When one B atom captured by the Si monovacancy in orthorhombic RhSi (Pnma) (B adjacent to 6 Rh and 2 Si) is calculated with r2SCAN (remark: not checked against measurements), the ZPE-uncorrected E_bind(B_i–vacancy) with attraction taken as positive is 2.43 eV and the ZPE-corrected binding energy of interstitial boron to the vacancy (positive for attraction) is 2.47 eV.
When one B atom captured by the Ru monovacancy in cubic RuAl (Pm-3m) (B with 7 Ru and 1 Al neighbors, one Al leaving its site to form the antisite Al_Ru) is calculated with r2SCAN+rVV10 on rescaled r2SCAN geometries (remark: not checked against measurements), the ZPE-uncorrected E_bind(B_i–vacancy) with attraction taken as positive is 0.96 eV and the energy released when the vacancy captures an interstitial B atom (positive if exothermic, with r²SCAN zero-point correction) is 1.05 eV.
We ran PBEsol on rescaled r2SCAN geometries on B trapped at a vacancy of Ti in TiSi2 (Fddd) (B next to 4 Si and 2 Ti) (remark: not checked against measurements) and found that its ZPE-uncorrected E_bind(B_i–vacancy) with attraction taken as positive is 0.22 eV and its energy released when the vacancy captures an interstitial B atom (positive if exothermic, with r²SCAN zero-point correction) is 0.22 eV.